Task: estimate the DFT (LDA) result for VPt2Al [Fm-3m, No. 225] (in the unit cell of VNi2Al).
Answer: electronic density of states near the Fermi level (within about 0.2 eV) 1.108 states/eV per atom, mean Fermi speed 3.244 10⁵ m/s and maximum spin magnetic moment on a single atom 0.001 μ_B

Task: estimate the HSE06+D3 result for S [Cmme, No. 67] (at a pressure of 0.5 GPa).
Answer: first-shell S bond distance (max.) 1.860 Å and relative volume change -6.167 %

Q: What does PET-OMat-S (machine-learned potential) give for ScGe2 [Cmcm] (+2% biaxial strain in the (001) plane)?
A: The elastic strain energy is 6.210 meV/atom and the direction-averaged in-plane stress σip (positive for tension) is 2.623 GPa.

Task: estimate the DFT (PBEsol) result for LaNiBi [F-43m, No. 216] (under +2.4% shear between [001] and [110]).
Answer: lowest q = 0 optical phonon frequency ν_opt (minus sign if imaginary) 112.3 cm⁻¹

Q: What does DFT (r2SCAN) give for RhCu4Al5 [P4/m]?
A: The heat of formation is -0.43 eV atom⁻¹.

Q: What does r2SCAN+D3(BJ) give for Ga2AlTe3 [C2/m, No. 12] (uniaxial [010] strain of +2.4%, laterally clamped) (remark: without LO-TO splitting)?
A: The maximum zone-center phonon frequency (no LO-TO splitting) is 374 cm⁻¹.

Q: What does PET-MAD-S 1.6 (machine-learned potential) give for AgHg2GaSe2S2 [Cm] (on the lattice of AgHg2InSe2S2) (remark: without LO-TO splitting)?
A: The maximum zone-center phonon frequency (no LO-TO splitting) is 312 cm⁻¹.

Q: What does DFT (PBEsol) give for SbNO [P32]?
A: The lowest q = 0 optical phonon frequency ν_opt (minus sign if imaginary) is 105.3 cm⁻¹.